DFT results

Formula  Space group  Method  Result
AlCuZr  #74  DFT-r2SCAN  stiffness matrix element C11 243 GPa; stiffness matrix element C12 63.7 GPa; stiffness matrix element C13 79.7 GPa; stiffness matrix element C22 241 GPa; stiffness matrix element C23 69.9 GPa; stiffness matrix element C33 234 GPa
C₅H₅Ag₂Cl₂NS  #14  r²SCAN+rVV10 shifted to the HSE06 gap  threshold energy for direct absorption of 1 per micrometer 2.78 eV; theoretical offset of the absorption onset above the band gap 0.02 eV; threshold energy for direct absorption of 10 per micrometer 2.78 eV; direct contribution to the absorption coefficient at 589 nm 0.00 per μm; ideal solar cell efficiency η (thickness L = 0.5 μm, direct absorption) 7.4 %
MgAlO₅P  #14  DFT-r2SCAN  stiffness matrix element C44 51.2 GPa; stiffness matrix element C55 33.6 GPa; stiffness matrix element C66 53.4 GPa; stiffness matrix element C15 2.0 GPa; stiffness matrix element C25 -7.7 GPa; stiffness matrix element C35 12.8 GPa
PtRuTi  #38  DFT-r2SCAN  mean interband ε″ (800–2500 nm) 40
Sn₅In₄  #12  DFT-r2SCAN  bulk modulus B0 47 GPa
V₄Sc₂Si₅  #72  DFT-r2SCAN  minimum vanadium–silicon bond distance d_min 2.41 Å; nearest-neighbour Si–Si distance 2.42 Å; minimum scandium–silicon bond distance d_min 2.66 Å
ZnSc₂Si  #11  DFT-r2SCAN  minimum zinc–silicon bond distance d_min 2.46 Å; minimum scandium–silicon bond distance d_min 2.81 Å
PaLi₃Ge₂Se₆  #12  r²SCAN shifted to the HSE06 gap  theoretical offset of the absorption onset above the band gap 0.42 eV; threshold energy for direct absorption of 10 per micrometer 2.49 eV; direct contribution to the absorption coefficient at 589 nm 0.64 per μm; ideal solar cell efficiency η (thickness L = 0.5 μm, direct absorption) 16.4 %
Na₃K₂RbBr₆  #12  r²SCAN+rVV10  energy separation ΔE to the next valence band 0.00 eV
C28H18N6O10Zn2  P-1  r²SCAN+rVV10  G 11.6 GPa; E-modulus 30.4 GPa; Poisson's ratio 0.31; density 1.93 g cm⁻³; bulk modulus (K) 20.3 GPa; A^U 4.2
Rh₂NiMn  #119  DFT-r2SCAN  principal EFG component Vzz at the Mn site 0.41 ×10²¹ V/m²; electric field gradient asymmetry η at the manganese nucleus 0.00; Mn quadrupolar coupling magnitude 3.29 MHz; frequency of the uppermost Mn NQR line 0.987 MHz; principal EFG component Vzz at the Ni site 0.42 ×10²¹ V/m²; electric field gradient asymmetry η at the nickel nucleus 0.00
Bi6ZnO4(AsO4)4  P1  DFT-r2SCAN  volume per atom 14 A^3/atom